| Crystal | Symmetry | Functional | Remark | Energy of formation [eV per atom] |
|---|---|---|---|---|
| SnGeC6 | P-42m | DFT (PBEsol) | - | 1.28 |
| intermetallic Mo3Co | Pm-3n | vdW-DF-C09 | doubtful: it includes the strain energy of another functional's geometry | 0.07 |
| Ca2ScPO6 | I4/m | DFT (PBE) | doubtful: it includes the strain energy of another functional's geometry | -2.81 |
| BAlAsSb | P3m1 | revPBE | - | 0.34 |